First-principles data

When the reaction O-H* + WF6 → O-WF5* + HF at a full inhibitor layer of bis(dimethylamino)dimethylsilane (bound by SiMe2(NMe2)2 + H* → SiC4H12N* + C2H7N; 2.1 per nm²) on amorphous SiO2 surface with an OH density of 4.1 nm⁻² (1.45 nm² cell, gas at 10 Pa) is calculated with transition-state theory on rev-vdW-DF2//r2SCAN+rVV10 (remark: not checked against measurements; one patch of a glass that a learned potential made; the slab has a lower form; with estimated vibrations), the Arrhenius activation energy of the surface reaction starting from the adsorbed state at 400 °C is 1.30 eV, the common logarithm of the forward reaction rate coefficient (per second, from the adsorbed state) at 400 °C is 0.8, the log10 of the back-reaction rate constant in s⁻¹ at 400 °C is 7.4 and the log10 of the reaction probability per surface collision at 400 °C is -13.1.

We ran transition-state theory on HSE06-D3(BJ)//r2SCAN+rVV10 on the reaction Ru(C6H6)(chd) → Ru(C6H6)* + chd (Ru(C6H6)(chd) = (benzene)(1,3-cyclohexadiene)ruthenium) on amorphous Si3N4 film surface with NH2 and NH site densities of 4.3 and 4.3 nm⁻², respectively (1.16 nm² cell, gas at 10 Pa) (remark: r2SCAN+rVV10 missed its lab check on sticking probabilities; a lower path may exist; an upper limit; from a constrained structure, not a true saddle; its edge-sharing tetrahedra may be unusually reactive; one patch of a glass that a learned potential made; the slab has a lower form; with estimated vibrations) and found that its Arrhenius activation energy of the surface reaction starting from the adsorbed state at 250 °C is 2.65 eV, its common logarithm of the forward reaction rate coefficient (per second, from the adsorbed state) at 250 °C is -12.2 and its log10 of the reaction probability per surface collision at 250 °C is -21.3.